compound & system & functional & Ru 4d AO contribution to the excess-electron MO (rearranged anion) [%] & C 2p AO contribution to the excess-electron MO (rearranged anion) [%] & r.m.s. radius of the captured electron's orbital in the anion after structural rearrangement [Å] \\
\hline
gaseous Ru(EtCp)Et(CO) & name: carbonyl(ethyl)(ethylcyclopentadienyl)ruthenium & ωB97M-V//ωB97X-D3(BJ) & 59 & 31 & 1.8 \\